Simulation summary

When a single aluminum adatom at an A-type step, with its square microfacet, on Hf(0001) is calculated with DFT-PBEsol, the d_NN(Hf) at the step foot is 2.81 Å and the absolute value of the Hirshfeld magnetic moment at the step's foot is 0.00 Bohr magnetons.